Computed values

When PbICl (lead chloride iodide) (No. 62) is calculated with a fit to the RPA's screening (on r2SCAN's bands), the screening parameter is 1.21 Å⁻¹.

When BaSn2S3 (Cm) is calculated with a fit to the RPA's screening (on r2SCAN's bands), the screening parameter is 1.21 Å⁻¹.

When RbSmSe$_2$ (No. 166) is calculated with a fit to the RPA's screening (on r2SCAN's bands), the screening parameter is 1.18 Å⁻¹.

When monoclinic ZnNa<sub>2</sub>GeS<sub>4</sub> (Pc) is calculated with a fit to the RPA's screening (on r2SCAN's bands), the screening parameter is 1.18 Å⁻¹.

We ran a fit to the RPA's screening (on r2SCAN's bands) on NaInS$_2$ (No. 166) and found that its screening parameter is 1.24 Å⁻¹.

We ran a fit to the RPA's screening (on r2SCAN's bands) on Na5PS4Br2 (Amm2) and found that its screening parameter is 1.17 Å⁻¹.

We ran a fit to the RPA's screening (on r2SCAN's bands) on cinnabar (HgS) (P3121) and found that its screening parameter is 1.27 Å⁻¹.

When Li$_2$CdSiS$_4$ (No. 31) is calculated with a fit to the RPA's screening (on r2SCAN's bands), the screening parameter is 1.23 Å⁻¹.